| formula | symmetry | case | theory | remark | result |
|---|---|---|---|---|---|
| amorphous TiO$_{2}$ with 4.1 OH/nm² | - | reaction [C4H9S]* + Ru(tmm)(CO)3 → [C4H9S]Ru(tmm)(CO)2* + CO (Ru(tmm)(CO)3 = tricarbonyl(trimethylenemethane)ruthenium) at a full inhibitor layer of butanethiol (bound by BuSH + OH* → C4H9S* + H2O; 2.7 per nm²), less one molecule per cell,, at a gas pressure of 10 Pa, in a 1.46 nm² simulation cell | transition-state theory on r²SCAN+rVV10 | not checked against measurements; from a constrained structure, not a true saddle; one patch of a glass that a learned potential made; with estimated vibrations | log10 of the net rate per site in s⁻¹, ignoring competing reactions (150 °C) -5.0; log10 of the net rate per site in s⁻¹, ignoring competing reactions (250 °C) -4.1; log10 of the net rate per site in s⁻¹, ignoring competing reactions (350 °C) -3.5 |
| reduced-density amorphous InGaZnO$_{4}$ (ρ = 5.24 g cm⁻³) | - | Ga atom (bonded to 4 O; 3.06 Å from the defect) at interstitial H (charge -1; as H on metal; nearest metals In at 1.9 Å, In at 2.1 Å, Ga at 3.1 Å, Ga at 3.1 Å and Zn at 3.4 Å) | LAK on r²SCAN geometries | such values missed their lab check; a learned potential made the glass; usually not the lowest form at this charge | quadrupole coupling C_Q of ⁷¹Ga 9.1 MHz |
| In-Ga-Zn oxide (amorphous, 1:1:4 metal atomic ratio) | - | Zn atom (bonded to 4 O; 3.27 Å from the defect) at an O vacancy holding two H (charge +2; as one H on metal and a hydroxyl; the missing O was bonded to 1 Ga and 2 Zn; nearest metals Ga at 1.8 Å, Zn at 1.9 Å, Zn at 2.9 Å, Ga at 3.3 Å and Zn at 3.4 Å) | LAK on r²SCAN geometries | such values missed their lab check; a learned potential made the glass | quadrupole coupling C_Q of ⁶⁷Zn 26.6 MHz |
| single Cl-for-O substitution in an amorphous oxide with cation composition In:Ga:Zn = 1:3:2 | - | E$_{F}$ at the CBM, chemical potentials referenced to ½Cl$_{2}$ and ½O$_{2}$ | HISS | a learned potential made the glass; not checked against measurements; some of its traps are shallow in r2SCAN, and may ionise in a larger cell | standard deviation over sites of the formation energy (charge -1) 0.59 eV |
| hydrogenated amorphous silicon carbon nitride (SiCN:H) with 39 at.% H (model composition Si$_{36}$N$_{22}$C$_{28}$H$_{54}$) | - | one Ne atom, at the diffusion bottleneck of one supercell, ring containing 13 Si, 10 C and 3 N, centred 2 Å from the nearest atom of the undistorted network, closest approach Ne···H 2.12 Å | r²SCAN on r²SCAN+rVV10 geometries | not checked against measurements; the glass is a bond-switching model | barrier to permeation (highest point of the easiest path through the glass, relative to the free gas) 0.23 eV; barrier to diffusion (highest point of the easiest path through the glass, relative to the lowest site) 0.28 eV |
| elementary step CH$_{3}$CCH* → CH$_{3}$CC* + H* at the Al/Ir-terminated (110) surface of IrAl | - | - | rev-vdW-DF2 | not checked against measurements | reaction energy (each species adsorbed separately) 0.51 eV |
| gas-phase dissociative ionization e⁻ + Mg(NMe2)(OH) → Mg(NMe2)⁺ + OH + 2 e⁻ | - | - | CCSD(T)//ωB97X-D3(BJ) | not checked against measurements; a ground state's spin is unsure | thermochemical threshold energy at 0 K 11.74 eV |
| isolated neutral Cl–Sr diatomic system | - | CM-frame energies, classical scattering off the repulsive wall of the lowest electronic state found | scalar-relativistic MP2 | not checked against measurements | momentum-transfer cross section (at 100 eV) 4.28 Å²; momentum-transfer cross section (at 300 eV) 2.49 Å²; momentum-transfer cross section (at 1000 eV) 1.18 Å²; momentum-transfer cross section (at 3000 eV) 0.562 Å² |
| amorphous In-Ga-Zn oxide (In:Ga:Zn = 5:1:3) | - | Zn atom (bonded to 4 O; 3.66 Å from the defect) at interstitial H (charge +1; as a hydroxyl; nearest metals In at 2.3 Å, In at 2.5 Å, In at 2.6 Å, Ga at 2.6 Å and In at 3.2 Å) | LAK on r²SCAN geometries | such values missed their lab check; a learned potential made the glass | quadrupole coupling C_Q of ⁶⁷Zn -24.8 MHz |
| N on freestanding ML-WS$_{2}$ | - | coverage 0.72 per nm², reacted: NS (with S from the surface, on W) | ωB97M-V//r²SCAN+rVV10 | not checked against measurements; other products may be lower | reactive adsorption energy from the gas (negative if exothermic) -2.58 eV |
| bimolecular gas-phase exchange NbCl$_{5}$ + SiH(CH$_{3}$)$_{3}$ → NbHCl$_{4}$ + SiCl(CH$_{3}$)$_{3}$ | - | - | transition-state theory with Eckart tunneling on PW6B95-D3(BJ)//ωB97X-D3(BJ) | not checked against measurements | log10 of the rate constant in cm³ molecule⁻¹ s⁻¹ (100 °C, high-pressure limit) -20.6; log10 of the rate constant in cm³ molecule⁻¹ s⁻¹ (200 °C, high-pressure limit) -19.4; log10 of the rate constant in cm³ molecule⁻¹ s⁻¹ (300 °C, high-pressure limit) -18.6; log10 of the rate constant in cm³ molecule⁻¹ s⁻¹ (400 °C, high-pressure limit) -18.0 |
| zincblende InP | F$\bar{4}$3m | point defect Pt$_\text{i}$, chemical potentials referenced to the elemental phases | DFT-HSE06 | a lower state may be missing; a hybrid suits this metal reservoir poorly; not checked against measurements | formation energy with Fermi level in mid gap 1.22 eV; most stable charge with Fermi level in mid gap 0.00 e; formation energy with Fermi level at valence band top (charge +1) 0.83 eV; formation energy with Fermi level at valence band top (charge 0) 1.22 eV |
| amorphous Ga-Zn oxide (Ga:Zn = 2:1) | - | O atom (bonded to 1 Ga and 3 Zn at 1.80 to 2.14 Å), defect-free, quenched sample 2 | DFT-r2SCAN | such values missed their lab check; a learned potential made the glass | quadrupole coupling C_Q of ¹⁷O -4.36 MHz; field-gradient asymmetry η 0.49 |
| an extra O atom in amorphous Ti37Al27C36 | - | in one cell, at the highest saddle of the easiest endless path, with nearby atoms Al 1.75, Al 1.79, Ti 1.98 Å away | DFT-r2SCAN | a learned potential made the glass | Bader charge of O -1.67 e; rough partial volume of O 4.5 Å³; largest displacement of a host atom (one of Al) 0.69 Å |
| tetragonal ZrO$_{2}$ | P4$_{2}$/nmc | point defect Mg$_\text{i}$ | DFT-HSE06 | a lower state may be missing; the host's gap may be too narrow; this method missed its lab check | transition level above valence band (+2/+1) 5.26 eV; transition level below conduction band (+2/+1) 0.47 eV |
| bare (100) surface of TiN | - | ordered monolayer of the carboxylic acid C7H6O2 (R-COOH → RCOO* + ½ H2, R = phenyl), coverage 3.2 molecules nm⁻², 2 per surface cell | optB88-vdW on rev-vdW-DF2 geometries | not checked against measurements; noisy by about 0.05 eV | work function of the uncoated surface 3.19 eV |